At the HSE06 level, a Zn atom occupying a B lattice site in c-boron monoarsenide (lowest formation energy configuration for each q) (remark: a charge isn't stable at this strain; not checked against measurements) shows a change in formation energy at +2% biaxial strain in the (001) plane in the most favourable orientation (charge 0) of -505 meV.